| formula | symmetry | case | method | result |
|---|---|---|---|---|
| tetragonal Hf2InPt2Sb | I-42d, tetragonal | (1 1 0) surface, film thickness 4.5 Å | mBEEF | ionization energy 4.23 eV |
| Pt5NiGe3 | Amm2 | (010) surface, 5.8 Å film | r2SCAN+rVV10 | density of states within about 0.2 eV of the Fermi level 0.510 states/eV per atom |
| trigonal Cu3In2 | P-3m1, trigonal | - | PBEsol | lowest optical phonon at the zone centre (negative if imaginary) 82.32 cm⁻¹ |
| monoclinic CuPt4Sn | C2/m, monoclinic | (1 0 0) surface, film thickness 6.6 Å | BEEF-vdW | work function 5.26 eV |